4H-SiC, V_C–Ti_Si pair, 4H polytype, charge -2, on the C site with 4 Si at 1.88 to 1.90 Å and the Si site with 4 C at 1.88 to 1.89 Å, atom: Ti with 3 C at 2.12 to 2.19 Å and 3 Si at 2.59 to 2.64 Å, part of the defect
functional: r²SCAN
QTAIM atomic charge of Ti in the ground state: 1.54 e

added Ti atom in a-Si3N4, for q = +2, averaged over cells with only the lowest-energy site of each counted
functional: r²SCAN
remark: a learned potential made the glass; the guest binds to a flaw of the glass in some cells; charge or spin leaves the guest in some cells
electrons lost by Ti according to Bader charge analysis: 1.86 e
spin moment of the whole cell (N↑ − N↓): 1 μB

bare NiSi (010) substrate (Pnma axes, b < a, c), Ti atom (bonded to 4 I, and to 3 Si and 4 Ni of the surface) of intact adsorbed TiI4, adsorbed at an areal density of 0.89/nm²
functional: r2SCAN on r2SCAN+rVV10 geometries
remark: the thin slab distorts; the surface is metastable, as it has a lower form; partly dissociated, with a bond stretched by over 18%; at best metastable, as a reacted form is lower
atoms-in-molecules (AIM) charge on Ti in the ground state: 1.42 e
atoms-in-molecules (AIM) charge on Ti with the core vacancy present and its charge counted: 1.03 e
gain in QTAIM electron population of the adsorbate due to the core hole (exaggerates the charge transfer): 1.27

hydroxylated anatase TiO2(001) surface (4.7 terminal OH/nm²), surface Ti atom (bonded to 5 O, and to N of the adsorbate; 1.5 Å below the adsorbate-free surface's top heavy atom; one of 2 alike) beside the adsorbed product of the step O-H* + Zr(NMe2)4 → O-Zr(NMe2)3* + HNMe2, adsorbed at an areal density of 0.78/nm²
functional: r2SCAN on r2SCAN+rVV10 geometries
remark: the real surface's full reconstruction is left out; the product may have lower forms
atoms-in-molecules (AIM) charge on Ti in the ground state: 2.30 e
max–min spread in initial-state Ti 2p3/2 chemical shifts among like atoms: 0.24 eV

RhAl in Pm-3m, vacancy-assisted titanium migration, Al-site substitutional–vacancy pair, vacancy also on the Al site
functional: r²SCAN
Bader charge on Ti in the most stable configuration: 1.54 e
magnetic moment of Ti in the lowest-energy state: 0 μB
defect relaxation volume in the ground state: -3.1 Å^3
shortest Ti–Rh interatomic distance in the most stable configuration: 2.56 Å
shortest Ti–Al interatomic distance in the most stable configuration: 2.97 Å

AlN(0001) with 75% F coverage relative to the top-layer Al sites, Ti atom (bonded to 4 Cl, and to 2 F of the surface) of intact adsorbed TiCl4, adsorbed at an areal density of 1.00/nm²
functional: r2SCAN on r2SCAN+rVV10 geometries
remark: the slab has an unscreened polarization field; a bond of the surface opens; less sure, as electrons probably drifted into a level that the hole pulls down
atoms-in-molecules (AIM) charge on Ti with the core vacancy present and its charge counted: 1.86 e
gain in QTAIM electron population of the adsorbate due to the core hole (exaggerates the charge transfer): 0.32

Ti on Hf's site in amorphous Hf41Si11N48, mean over sites
functional: r²SCAN
remark: a learned potential made the glass
electrons lost by Ti according to Bader charge analysis: 1.69 e
volume enclosed by the zero-flux surfaces around Ti: 9.9 Å^3
magnetic moment of the titanium atom, m(Ti): 0 μB
first-neighbour distance of the Ti atom: 2.01 Å

AuAl2 in Fm-3m, vacancy-assisted titanium migration, Al-site substitutional–vacancy pair, vacancy also on the Al site
functional: r²SCAN
q_Bader(Ti) at the transition state: 1.51 e
local magnetic moment on Ti in the transition state: 0 μB
V_rel (saddle point): 3.7 Å^3
d_min(Ti-Au) at the TS: 2.60 Å
d_min(Ti-Al) at the TS: 3.02 Å

Ta4N3 in I4/mmm, titanium hopping between interstitial positions, ordered-vacancy NaCl-type structure
functional: r²SCAN
q_Bader(Ti) at the transition state: 1.40 e
local magnetic moment on Ti in the transition state: 0 μB
V_rel (saddle point): 17.9 Å^3
d_min(Ti-N) at the TS: 2.09 Å

bare C54-TiSi2(001), surface Ti atom (bonded to H and 8 Si, and to B of the adsorbate; level with the adsorbate-free surface's top heavy atom) beside intact adsorbed BH3, coverage 0.64 per nm²
functional: r2SCAN on r2SCAN+rVV10 geometries
remark: the thin slab distorts; the surface is metastable, as it has a lower form; a bond of the surface opens
atoms-in-molecules (AIM) charge on Ti in the ground state: 1.29 e
atoms-in-molecules (AIM) charge on Ti with the core vacancy present and its charge counted: 0.90 e

Si(100)-(2×1) with one OH and one H coadsorbed on each dimer in a non-alternating arrangement along the row, Ti atom (bonded to 4 Br, and to O of the surface) of intact adsorbed TiBr4, adsorbed at an areal density of 0.85/nm²
functional: r2SCAN on r2SCAN+rVV10 geometries
remark: the surface is metastable, as it has a lower form
atoms-in-molecules (AIM) charge on Ti in the ground state: 1.90 e

bare Mo(110), Ti atom (bonded to 4 I, and to 4 Mo of the surface) of intact adsorbed TiI4, coverage 0.89 per nm²
functional: r2SCAN on r2SCAN+rVV10 geometries
remark: partly dissociated, with a bond stretched by over 18%; at best metastable, as a reacted form is lower
atoms-in-molecules (AIM) charge on Ti in the ground state: 1.14 e
atoms-in-molecules (AIM) charge on Ti with the core vacancy present and its charge counted: 0.77 e
gain in QTAIM electron population of the adsorbate due to the core hole (exaggerates the charge transfer): 1.26

added Ti atom in a-AlN, for q = +2, averaged over cells with only the lowest-energy site of each counted
functional: r²SCAN
remark: a learned potential made the glass
electrons lost by Ti according to Bader charge analysis: 1.78 e
spin moment of the whole cell (N↑ − N↓): 0.0 μB

interstitial Ti in a-SiCN:H with 21 at.% H, for q = +2, averaged over cells with only the lowest-energy site of each counted
functional: r²SCAN
remark: the glass is a bond-switching model; the guest binds to a flaw of the glass in some cells
electrons lost by Ti according to Bader charge analysis: 1.90 e
spin moment of the whole cell (N↑ − N↓): 0.0 μB

bare TiN(100), surface Ti atom (bonded to 5 N, and to F of the adsorbate; 0.1 Å below the adsorbate-free surface's top heavy atom) beside intact adsorbed CF3, coverage 0.86 per nm²
functional: r2SCAN on r2SCAN+rVV10 geometries
atoms-in-molecules (AIM) charge on Ti in the ground state: 1.89 e
atoms-in-molecules (AIM) charge on Ti with the core vacancy present and its charge counted: 1.52 e

ZrB2 in P6/mmm, vacancy-assisted titanium migration, Zr-site substitutional–vacancy pair, vacancy also on the Zr site
functional: r²SCAN
q_Bader(Ti) at the transition state: 1.35 e
local magnetic moment on Ti in the transition state: 0 μB
V_rel (saddle point): -2.2 Å^3
d_min(Ti-B) at the TS: 2.41 Å
d_min(Ti-Zr) at the TS: 2.66 Å